Calculated properties

Crystal; Space group; System; Functional; Calculated band gap [eV]
monoclinic BaSr₂MgTe₄; P2/m, #10; ordering with P2/m symmetry, 46% of pairs unlike; HSE; 2.06
monoclinic BaCaMn₄As₄; Pm, #6; -; WC; 0.00
orthorhombic CaSO; Imm2, #44; -; GGA-PBEsol; 1.16
rhombohedral Zn₃Ga₂Se₆; R3, #146; -; LDA (VWN); 1.06